compound & symmetry & measured & method & calculated bandgap [eV] \\
\hline
tetragonal Fe$_3$Ir$_2$ & I4/mmm & - & r2SCAN & 0.00 \\
Cu2HgBr4 & I-42m & - & HSE06 & 1.51 \\
monoclinic antimony tritelluride (Sb$_2$Te$_3$) & C2/m & Sb2Te3 (rhombohedral, R-3m): band gap = 0.3 eV & HSE06 & 0.59 \\
rhombohedral MgW$_3$H$_5$ & R3m & - & r2SCAN & 0.00 \\
triclinic KMnHP$_3$O$_{10}$ & P$\bar{1}$ & - & r2SCAN+U & 1.54 \\
delafossite copper(I) aluminate & R$\bar{3}$m & - & r2SCANh & 3.17 \\
rhombohedral Ba$_2$CrOsO$_6$ & R$\bar{3}$m & - & r2SCAN & 1.16 \\
tetragonal TiNb$_2$Ga & P4$_2$/mmc & - & PBE & 0.00 \\